| formula | system | functional | remark | result |
|---|---|---|---|---|
| amorphous MoO3, OH coverage 4.1 nm⁻² (native MoOx model) | reaction [C2H3O2]* + MoCl5 → Cl* + [C2H3O2]MoCl4* at a full inhibitor layer of acetic acid (bound by AcOH + OH* → C2H3O2* + H2O; 4.1 per nm²), less one molecule per cell,, slab cell with a surface area of 1.46 nm² | r2SCAN+rVV10 | not checked against measurements; an unconfirmed saddle; one patch of a glass that a learned potential made; the reference layer relaxed to a lower form | E_TS − E_IS, with the adsorbed state as initial state (IS) 1.38 eV |
| Ru(cymene)(chd)-dosed a-Ta2O5, 4.7 OH/nm², i.e. O-H* + Ru(cymene)(chd) → O-Ru(cymene)(chd·H)* | reaction Ru(cymene)(chd·H)* + H2 → Ru(chd·H)(H2)* + cymene (with the co-reactant's H-H bond parted), slab cell with a surface area of 1.27 nm² | ωB97M-V//r2SCAN+rVV10 | not checked against measurements; a lower path may exist; an approximate top, which may be no true saddle; an unconfirmed saddle; one patch of a glass that a learned potential made; the slab has a lower form | E_TS − E_IS, with the adsorbed state as initial state (IS) 1.36 eV; saddle-point energy relative to the isolated reactants 1.20 eV |
| θ-TaN(0001) terminated by a full layer of NH at the next N sites | reaction N-H* + Hf(NMe2)4 → N-Hf(NMe2)3* + HNMe2 (Hf(NMe2)4 = tetrakis(dimethylamido)hafnium), slab cell with a surface area of 0.89 nm² | optB88-vdW//r2SCAN+rVV10 | r2SCAN+rVV10 missed its lab check on barriers; a structure isn't fully relaxed; crowded by its periodic images; its electronic state is in doubt | E_TS − E_IS, with the adsorbed state as initial state (IS) 1.00 eV |
| pristine Pt(111) | reaction Hf(MeCp)2Me(OMe) → C14H19HfO* + H* (by C-H scission; Hf(MeCp)2Me(OMe) = methoxo(methyl)bis(methylcyclopentadienyl)hafnium), slab cell with a surface area of 1.07 nm² | RPBE//r2SCAN+rVV10 | r2SCAN+rVV10 missed its lab check on barriers; its electronic state is in doubt | E_TS − E_IS, with the adsorbed state as initial state (IS) 1.52 eV; saddle-point energy relative to the isolated reactants 1.51 eV |
| bare Co(0001) | reaction Mo(PhEt)2 → C16H19Mo* + H* (by C-H scission; Mo(PhEt)2 = bis(ethylbenzene)molybdenum), 1.47 nm² cell | RPBE//r2SCAN+rVV10 | r2SCAN+rVV10 missed its lab check on barriers; a higher saddle may lie on the way; a lower path may exist; the adsorbed molecule has a nearly broken bond | E_TS − E_IS, with the adsorbed state as initial state (IS) 0.31 eV |
| pristine TiN(100) | reaction Co(CO)3(NO) → Co(CO)3* + NO*, slab cell with a surface area of 1.16 nm² | r2SCAN+rVV10 | this method missed its lab check on barriers; its electronic state is in doubt; the adsorbed molecule has a nearly broken bond; the saddle may be that of another motion | E_TS − E_IS, with the adsorbed state as initial state (IS) 1.34 eV |
| amorphous HfO2 with 6.7 OH per 100 Å² of surface | reaction OctPO3H2* → OctPO3H2 at a full inhibitor layer of octylphosphonic acid (bound by OctPO3H2 + OH* → PC8H17O3* + H* + H2O; 5.0 per nm²), slab cell with a surface area of 1.19 nm² | optB88-vdW//r2SCAN+rVV10 | r2SCAN+rVV10 missed its lab check on layers' densities and losses; from a constrained structure, not a true saddle; one patch of a glass that a learned potential made | kinetic barrier 0.29 eV |
| (0001) surface of wurtzite CoO bearing 5.7 bridging OH groups per square nanometre, representing cobalt native oxide | reaction MoO2Br2 → MoO2Br* + Br* (with one of the surface's O pulled off it and onto the Mo in the product's settled form), slab cell with a surface area of 1.40 nm² | HSE06-D3(BJ)//r2SCAN+rVV10 | r2SCAN+rVV10 missed its lab check on barriers; a lower path may exist; an unconfirmed saddle; includes a rearrangement of the surface | E_TS − E_IS, with the adsorbed state as initial state (IS) 1.14 eV |
| SiOCH, modeled as methylated amorphous SiO2 with 2.8 Si-CH3 and 1.4 OH per nm² | reaction C4H11O3Si* + H2 → Si(nBu)(OH)3 + H* at a full inhibitor layer of butyltrihydroxysilane (bound by Si(nBu)(OH)3 → SiC4H11O3* + H*; 2.8 per nm²), slab cell with a surface area of 1.45 nm² | rev-vdW-DF2//r2SCAN+rVV10 | r2SCAN+rVV10 missed its lab check on layers' densities and losses; one patch of a glass that a learned potential made; the slab may have a lower form | E_TS − E_IS, with the adsorbed state as initial state (IS) 2.61 eV; saddle-point energy relative to the isolated reactants 2.51 eV; reaction energy from the separated reactants to the adsorbed products 1.38 eV; reaction energy from the separated reactants to the separated products 2.27 eV; product desorption energy 0.90 eV |
| hydroxylated monoclinic ZrO2(-111), with 4.5 bridging OH per nm², carrying the product of O-H* + Mo(MeCp)(CO)2(NO) → O-Mo(CO)2(NO)* + MeCpH | reaction Mo(CO)2(NO)* + H2 → Mo(CO)(NO)(H2)* + CO (with further changes of bonds, with the co-reactant's H-H bond parted), slab cell with a surface area of 1.33 nm² | rev-vdW-DF2//r2SCAN+rVV10 | not checked against measurements; the reference surface relaxed to a lower form | E_TS − E_IS, with the adsorbed state as initial state (IS) 1.05 eV; saddle-point energy relative to the isolated reactants 0.99 eV; reaction energy from the separated reactants to the adsorbed products 0.93 eV |
| amorphous WO3 with 4.1 OH per nm² (a model of tungsten's native oxide) | reaction C5H13O2Si* + H2 → C5H14O2Si + H* at a full inhibitor layer of trimethoxy(propyl)silane (bound by Si(nPr)(OMe)3 + H* → SiC5H13O2* + CH4O; 2.0 per nm²), 1.46 nm² cell | rev-vdW-DF2//r2SCAN+rVV10 | r2SCAN+rVV10 missed its lab check on layers' densities and losses; one patch of a glass that a learned potential made; the saddle covers only part of the step | E_TS − E_IS, with the adsorbed state as initial state (IS) 2.40 eV; saddle-point energy relative to the isolated reactants 2.34 eV |
| bare C54-TiSi2(001) | reaction HfCp(OMe)3 → Hf(OMe)3* + C5H5* (HfCp(OMe)3 = (cyclopentadienyl)trimethoxohafnium), 1.57 nm² cell | RPBE//r2SCAN+rVV10 | r2SCAN+rVV10 missed its lab check on barriers; a higher saddle may lie on the way; the saddle may be that of another motion; the slab has a lower form | E_TS − E_IS, with the adsorbed state as initial state (IS) 0.66 eV; saddle-point energy relative to the isolated reactants -0.36 eV |